Calculated properties

CsRbInBr5 in Pmmm / DFT (LDA) (remark: doubtful: it includes the strain energy of another functional's geometry) / ΔH_mix relative to Cs2InBr5 (P4/mmm) and Rb2InBr5 (P4/mmm) 0.186 meV per atom